Computed values

GaN:Sc (50 cat%), layered hexagonal structure with the layers fixed flat (fully relaxed, single Ga24Sc24N48 SQS) was studied in r2SCAN+rVV10, where its cell volume normalized per cation site equals 24.17 Å3 and its c-to-a ratio equals 1.279. The reaction SiMe3Cl → SiC3H9* + Cl* (SiMe3Cl = chlorotrimethylsilane) on bare TiN(100) (1.16 nm² cell, gas at 10 Pa) was studied in transition-state theory on optB88-vdW//r2SCAN+rVV10 (remark: r2SCAN+rVV10 missed its lab check on sticking probabilities; its electronic state is in doubt; with estimated vibrations), where its base-10 logarithm of the per-site net rate in s⁻¹ at 150 °C, assuming no competing reactions equals -5.2, its base-10 logarithm of the per-site net rate in s⁻¹ at 250 °C, assuming no competing reactions equals -4.3, its base-10 logarithm of the per-site net rate in s⁻¹ at 350 °C, assuming no competing reactions equals -3.7 and its base-10 logarithm of the per-site net rate in s⁻¹ at 450 °C, assuming no competing reactions equals -3.8. Within r2SCAN+rVV10, the reaction N-H* + MoCl5 → N-MoCl4* + HCl on a-Si3N4 with 4.3 F/nm² and 4.3 NH/nm² (A = 1.16 nm² per cell) (remark: one patch of a glass that a learned potential made; the slab has a lower form) is found to have a q_Bader of the reacting N atom at the transition state of -1.94 e, a q_Bader of the reacting H atom at the transition state of 0.41 e, a q_Bader of the reacting Mo atom at the transition state of 2.14 e and a q_Bader of the reacting Cl atom at the transition state of -0.49 e. Within PBEsol, AgAuZn2 (space group Fm-3m, no. 225) (remark: not checked against measurements) is found to have a ρ₀λ product (constant mean free path approximation) of 8.38 ×10⁻¹⁶ Ω m². wurtzite AlN with 16.7% Gd on the cation sublattice ((0001) layer biaxially strained by +3%, one Al40Gd8N48 quasirandom cell, no configurational averaging) was studied in r²SCAN (remark: not checked against measurements), where its piezoelectrically stiffened longitudinal sound velocity along the c axis equals 8.21 km/s. Within r2SCAN with semicore states, an O atom (bonded to 2 In, 1 Ga and 1 Zn at 2.00 to 2.32 Å) in amorphous In-Ga-Zn oxide (In:Ga:Zn = 2:3:1) (defect-free, quenched sample 2) (remark: such values missed their lab check; a learned potential made the glass) is found to have a ¹⁷O quadrupole coupling C_Q (eQV_zz/h) of -2.95 MHz. Zn on Si's site next to interstitial Cu in diamond cubic Si (space group Fd-3m) (charge -1, atom: Cu with 1 Zn at 2.30 Å and 9 Si at 2.51 to 2.89 Å, part of the defect) was studied in HSE06 ΔSCF on r2SCAN geometries (remark: such values missed their lab check, which had only other elements; one k-point can split like atoms by about 0.3 eV), where its Cu 2p core-level binding energy shift relative to interstitial Cu in charge state +1 equals -1.14 eV. A Ga atom (neighbours O at 1.84, 1.87, 1.91 and 1.93 Å; nearest metal Ga at 2.94 Å; 1.76 Å from the defect) at an O vacancy (charge +1; the missing O was bonded to 3 Ga; nearest metals Ga at 1.7 Å, Ga at 1.8 Å, Ga at 2.1 Å, Ga at 3.1 Å and Ga at 3.1 Å) in amorphous Ga2O3 was studied in LAK on r2SCAN geometries (remark: a learned potential made the glass; this form is never the stable one in HSE06), where its integrated s spin density within the atom's PAW sphere equals 0.011 electrons, its np↑ − np↓ within the atomic PAW sphere equals 0.010 electrons and its d spin density integrated over the atom's PAW sphere equals 0.007 electrons. Te on N's site at the inversion domain boundary of the type IDB* on (10-10) in GaN (space group P63mc) (charge +1) was studied in HSE06 on r2SCAN geometries (remark: not checked against measurements), where its segregation energy at the site closest to the fault plane (negative = bound) equals 0.150 eV and its ΔE_seg (most favorable site near the fault, negative = segregation favored) equals -0.102 eV. A full inhibitor layer of aniline (bound by aniline → C6H6N* + H*) on bare NiSi(010), in the setting Pnma, whose b is the shortest axis (1.13 nm² cell, 2.7 molecules per nm²) was studied in r2SCAN+rVV10 (remark: the slab has a lower form), where its work function Φ equals 3.06 eV. Within ωB97X-D3(BJ), a ligand-exchange intermediate for ZrF4(g) + AlH(CH3)2(g) → ZrHF3(g) + Al(CH3)2F(g) (on the singlet surface, new bonds made with the old ones still present) is found to have a r(Al–F) for the bond made in the reaction of 1.82 Å and a Mayer bond order for the aluminum–fluorine bond established in the course of the reaction of 0.57. Within optB88-vdW//rev-vdW-DF2, CH3CH2CH2CH2* on Al/Ni-terminated NiAl(110) (remark: the same calculation in rev-vdW-DF2 missed its lab check) is found to have a formation energy referenced to gas-phase CH4 and H2 of 2.59 eV. gaseous CNMe (name: methyl isocyanide) was studied in ωB97X-D3(BJ), where its Hirshfeld partial atomic charge on the carbon without a bonded hydrogen neighbour equals -0.10 e, its Hirshfeld charge on N equals -0.12 e and its Hirshfeld fragment charge q(CH3) equals 0.21 e. An O atom (in C2H3O2; bonded to C, and to 2 La of the surface; one of 2 alike) of reacted acetic acid (split into C2H3O2 (on La) and H (on O)) on bare hexagonal La2O3(0001) (coverage 0.83 per nm²) was studied in r2SCAN ΔSCF on r2SCAN+rVV10 geometries (remark: not checked against measurements; other products may be lower), where its initial-state contribution to the O 1s core-level shift relative to O bonded to C in gas-phase AcOH equals 0.01 eV. A Cr substitutional on Zr in m-ZrO2 (spin state with total moment 2 μB for defect charge 0 and 3 μB for defect charge -1) was studied in DD-r2SCAN, where its acceptor level (0/−1) above Ev equals 1.67 eV and its acceptor level (0/−1) below Ec equals 4.34 eV. Within harmonic transition-state theory on RPBE//rev-vdW-DF2, the dissociation of adsorbed CH3C(CH)CH2 into adsorbed CH3C(CH)CH and H on W(110) is found to have a log10(k1/s⁻¹), forward step, T = 200 °C of 10.9, a log10(k1/s⁻¹), forward step, T = 300 °C of 11.4, a log10(k1/s⁻¹), forward step, T = 400 °C of 11.8 and a log10 of the reverse rate constant in s⁻¹ at 300 °C, per site at unit coverages of 5.6. Within r²SCAN, Ta on W's site in amorphous WN (mean over sites) (remark: not checked against measurements; a learned potential made the glass) is found to have a substitutional energy with respect to bulk tantalum and bulk tungsten of -1.54 eV. the gas-phase dissociative electron attachment e⁻ + SnMe3(OPh) → SnMe3 + OPh⁻ was studied in PBE0-D3(BJ)//ωB97X-D3(BJ) (remark: not checked against measurements), where its reaction threshold energy from thermochemistry at 0 K equals 0.66 eV. Within PBEsol ΔSCF on r2SCAN+rVV10 geometries, a C atom (bonded to H, C and N; one of 2 alike) of intact adsorbed 1,3-dimethylimidazol-2-ylidene on H/Ru(0001) (1 ML, fcc hollow) (at a coverage of 0.99/nm²) (remark: its lab check passed, but had no case like this; at best metastable, as a reacted form is lower; the hole is probably overscreened in this small cell; a charge-transfer final state, so the main line may lie higher) is found to have a C 1s core-electron binding energy (CEBE) from EF on a scale anchored to one measured line of 285.94 eV. Within ωB97X-D3(BJ), gaseous In(O2CH) (name: (formato)indium) is found to have a zero-point energy EZP of 0.620 eV, a min. harmonic vib. freq. of 172 cm-1 and a highest harmonic vibrational frequency of 3031 cm-1. Within r2SCAN-D4//PBE0-D3(BJ), the gas-phase reaction Hf(SiCl3)Cl3 → HfCl3 + SiCl3 (remark: not checked against measurements) is found to have a DH_298 (bond dissociation enthalpy) of 244.3 kJ mol⁻¹. Within optB88-vdW//rev-vdW-DF2, splitting of Al(CH2CHCH2)(CH3)* into Al(CH3)* + CH2CHCH2* on the mixed aluminum/cobalt-terminated CoAl(110) surface (remark: the same calculation in rev-vdW-DF2 missed its lab check) is found to have an ETS − EIS, with the adsorbed reactant as initial state of 0.17 eV. the reaction CH2* + O* → CH* + OH* on Pt(111) was studied in r2SCAN+rVV10//rev-vdW-DF2 (remark: not checked against measurements), where its reaction energy with each species adsorbed separately equals -0.62 eV. Within HSE06-D3(BJ)//r2SCAN+rVV10, the reaction Sn (second layer) + Si (top layer) → Sn (top layer) + Si (second layer) (direct exchange between the top two layers; the two bonded atoms swap places directly, with no adatom or vacancy to help) on H-terminated Si(001)-(2×1) under +3.0% in-plane strain (A = 2.51 nm² per surface cell) (remark: not checked against measurements) is found to have an activation barrier of 3.14 eV, an Ea,rev of 2.97 eV and an energetic span of the reaction path (largest rise from any state to a later one) of 3.24 eV.